DFT results

crystal & theory & remark & activation energy for dissociative chemisorption of H2(g) (ML potential energies and geometries) [eV] \\
\hline
L12 FeNi3 (1 1 1) & PET-MAD, on structures that it relaxed and DFT didn't & on (111), with the saddle 0.85 eV below the gas & 0.00 \\
orthorhombic molybdenum monoboride (0 1 0) & PET-MAD, on structures that it relaxed and DFT didn't & on (010), with the saddle 0.13 eV below the gas & 0.00 \\